Calculated properties

With r2SCAN meta-GGA, we obtain for AlMg2Pd (P63/mmc) an EFG tensor eigenvalue V_zz for Mg of -0.54 ×10²¹ V/m², an EFG asymmetry (Mg) of 0.00, a Mg quadrupolar coupling constant C_Q (absolute value) of 2.62 MHz, a highest Mg NQR frequency of 0.785 MHz, an EFG tensor eigenvalue V_zz for Pd of -1.79 ×10²¹ V/m² and an EFG asymmetry (Pd) of 0.00.
Calculations on C13H16FN5O2S2 (P-1) with r2SCAN + SOC yield an E_g (r2SCAN+SOC) of 3.33 eV.